| Formula | Space group | Method | Average electron effective mass [m_0] |
|---|---|---|---|
| K2Te2O5 | P21/c | r²SCAN | 1.40 |